initially bare TiN(100), then modified (N replaced by 3 Cl: 1.4 per nm²), recoil ejection of Cl from the surface, kick along the outward normal to the Cl atom, which has 1 Cl-Ti bond to the surface and is outermost, 0.71 nm² cell at 0 K | r2SCAN | chlorine–titanium bond length to the surface before the kick 2.30 Å | net Bader charge of the kicked chlorine atom prior to recoil -0.64 e | mean partial charge from Bader analysis on the titanium attached to it before momentum transfer 1.89 e